DFT results

Formula	Symmetry	Case	Functional	Remark	Result
Cs2KRbTe2Se4	Cm, monoclinic	-	SCAN	-	CBM effective mass 0.53 m_0
(010)-oriented TaNbN surface	P21/m, monoclinic	7.7 Å thick film	PET-OMAD-S (machine-learned potential)	-	E_surf 2.79 J m-2
Mo3WTe8	Pm, monoclinic	-	OFR2	doubtful: it includes the strain energy of another functional's geometry	formation energy per atom -0.25 eV atom⁻¹
Ba2SrCl6	P-62m, hexagonal	point defect S(Cl) (12-fold site), S doping level: 8.33%	r2SCAN	-	calculated largest energy gap near the Fermi level 2.827 eV; calculated energy of the lowest unoccupied state relative to the highest occupied state 0.978 eV